{"formula": "polar o-ZrO2 with 3.12% of the cations replaced by Ba and 1.56% of the O sites left vacant as compensation", "case": "(111) film at -1% biaxial strain, one quasi-random Zr31BaO63 cell, single domain, axis 1 the long one and 3 along the polarization as counted from fluorite", "xc": "LDA", "remark": "not checked against measurements", "stiffness tensor element c44 [GPa]": 86, "stiffness tensor element c55 [GPa]": 92, "stiffness tensor element c66 [GPa]": 121}
{"formula": "polar orthorhombic (Pca21) ZrO2 with Sc on 12.5% of the cation sites and Ta on 12.5% of the cation sites", "case": "stress-free, one quasi-random Zr24Sc4Ta4O64 cell, single domain, axis 1 the long one and 3 along the polarization as counted from fluorite", "xc": "r2SCAN+rVV10", "remark": "not checked against measurements", "stiffness tensor element c44 [GPa]": 86, "stiffness tensor element c55 [GPa]": 87, "stiffness tensor element c66 [GPa]": 125}